First-principles data

Compound  Space group  Case  Functional  Remark  top zone-centre optical mode [cm⁻¹]
trigonal B3P2N  #156  -  HISS  without LO-TO splitting  1178
Hf2Pt2ZnHg  C2/m  +0.8% biaxial strain in the (001) plane  SevenNet-l3i5 (machine-learned potential)  without LO-TO splitting  212
orthorhombic Ti4SiCN2  #25  -  PBEsol  without LO-TO splitting  670
AuZn3  Pm-3m  on the lattice of AuNi3  AM05  without LO-TO splitting  282